## gas-phase dissociative electron attachment e⁻ + GeH(OMe)2 → GeH(OMe) + OCH3⁻
PBE0-D3(BJ)//ωB97X-D3(BJ) results
remark: not checked against measurements
minimum energy thermochemically required for the reaction at 0 K: 0.70 eV

## junction of face-centered cubic aluminum (111) with RhAl(110) in the CsCl structure, lowest layer listed first, 13 and 7 surface cells matched, strain within 1.3%, close-packed rows parallel
LAK + Landauer transport results
remark: the same calculation in r2SCAN missed its lab check on sharp joins of pure metals; an idealized interface
specific resistance: 2.12 fΩ m²
⟨R⟩ for electrons impinging from the bottom Al lead: 80.7 %
averaged electron reflection probability from the overlying RhAl side: 31.8 %
Landauer conductance per unit area: 0.2656 ×10¹⁵ S/m²

## one Pd atom replacing one Si atom 2.5 Å under the Si-terminated (112) face of MoSi₂ in its tetragonal form
RPBE on rescaled rev-vdW-DF2 geometries results
remark: the same calculation in rev-vdW-DF2 missed its lab check on pure metals
energy to replace one silicon atom with palladium using the elemental solids as reservoirs: 1.75 eV
ΔE_seg (this site minus the equivalent site at 4.4 Å depth): -0.47 eV

## TiAl (P4/mmm), C trapped at a vacancy of Al, C next to 4 Ti and 1 Al, including the vacancy's formation, C taken from CH4 with release of H2, removed Al referred to the pure element
PBEsol on rescaled r²SCAN geometries results
remark: not checked against measurements; run without spin, though r2SCAN would give the crystal moments
heat of solution without zero-point correction: 3.31 eV
energy of solution corrected for zero-point vibrations using r2SCAN frequencies: 2.76 eV

## Ne–Hf pair (neutral atoms, isolated), pair potential normalized to the Coulomb repulsion of the bare nuclei, lowest electronic state obtained
scalar-relativistic r²SCAN results
remark: not checked against measurements
Coulomb screening factor for atoms 0.25 Å apart: 0.166
Coulomb screening factor for atoms 0.3 Å apart: 0.128
Coulomb screening factor for atoms 0.35 Å apart: 0.0993
Coulomb screening factor for atoms 0.4 Å apart: 0.0780
Coulomb screening factor for atoms 0.45 Å apart: 0.0624
Coulomb screening factor for atoms 0.5 Å apart: 0.0504

## substrate-free HfO₂ film 8 cation layers thick, cut parallel to the (011) plane of the monoclinic P21/c crystal, each face losing 1 O per 37 Å² and gaining 2 F for every O lost
one-shot HSE06 on r²SCAN+rVV10 orbitals and geometries results
remark: not checked against measurements
surface energy (mean of both faces, relative to the crystal and free HF and H2O at 0 K): 0.2 J/m^2
formation energy relative to bulk monoclinic P21/c and gas-phase HF and H₂O at 0 K: 58.6 meV per cation
E_sub per substitution of 2 F for one O on the pristine slab, using HF and producing H₂O (negative when energetically favoured): -3.287 eV
ionisation energy change ΔIE from the bare film (bulk band-edge reference, two-face average): 1.94 eV

## H–Rh pair (neutral atoms, isolated), most stable electronic state found
scalar-relativistic r²SCAN results
HOMO energy at 0.6 Å: -4.95 eV
HOMO energy at 0.7 Å: -5.01 eV
HOMO energy at 0.8 Å: -5.05 eV
HOMO energy at 0.9 Å: -5.09 eV
HOMO energy at 1 Å: -5.14 eV
HOMO energy at 1.1 Å: -5.16 eV

## 3.0×10²¹ cm⁻³ B-doped SiC (polytype 4H, P63mc, C-site dopant fraction 6.25%), ordered neutral k-site dopants, 4 Si neighbors, undoped-host lattice (r2SCAN), site sym. 3m, w/o SOC
HSE06 on r²SCAN geometries results
remark: not checked against measurements
calculated host Eg without dopants: 3.137 eV

## substrate-free ZrO₂ film 5 cation layers thick, cut parallel to the (111) plane of the monoclinic P21/c crystal, each surface carrying 3 added NH₃ per 49 Å²
r²SCAN+rVV10 results
remark: not checked against measurements
effective coordination number (ECoN) of cation layer 1, counted from the surface (average of the two surfaces): 6.3
effective coordination number (ECoN) of cation layer 2, counted from the surface (average of the two surfaces): 6.7
effective coordination number (ECoN) of cation layer 3, counted from the surface (average of the two surfaces): 6.7

## the aqueous cleavage of the Sn-O bond of Sn(OH)3-OSn(OH)3 (a cluster model of SnO2) by HF, 4 further explicit waters, etchant at 1 mol/L, a path on which the metal first binds the new group
PBE0-D3(BJ)/SMD//B3LYP-D4 results
remark: this method missed its lab check; includes the metal's uptake of water; the metal may hold too few waters; forms with a further bridge, which can be much lower, were left out
G(reactant complex) − G(separated reactants) at 25 °C: -85.7 kJ mol⁻¹
ΔG at 25 °C from the separated reactants to the first transition state (Sn–F bond formation with hydrogen transfer): -50.1 kJ mol⁻¹
ΔG(INT) relative to isolated reactants (bond unbroken, new metal-bound group other than H₂O, T = 25 °C): -109.6 kJ mol⁻¹
ΔG_TS2 relative to the free reactants (Sn-O breaking, T = 25 °C): -54.8 kJ mol⁻¹
free energy of the product complex with respect to the isolated reactants at 25 °C: -71.3 kJ mol⁻¹

## O in place of one Ti atom 1.3 Å below the Si-terminated C49-TiSi2(021) surface, axes a < c < b, O relaxes off the site
BEEF-vdW on rescaled rev-vdW-DF2 geometries results
remark: the same calculation in rev-vdW-DF2 missed its lab check on pure metals; the real surface would probably be partly covered by its own adatoms
O_Ti defect formation energy with chemical potentials from gas-phase H₂O minus H₂ for O and the elemental solid for Ti: 1.87 eV
ΔE_seg (this site minus the equivalent site at 4.5 Å depth): -1.75 eV

## ordered Hf₀.₅Zr₀.₅O₂ (Pc), F_O, polar orthorhombic phase, Hf and Zr in alternate (001) planes, charge 0, spin 1/2, on the O site with 1 Hf and 2 Zr at a mean 2.11 Å, about C1 symmetry, nucleus: Zr with 7 O at 2.07 to 2.22 Å, 3.33 Å from the atom with the most spin
PBEsol on HSE06 geometries results
Voronoi spin population of the atom: 0.123 electrons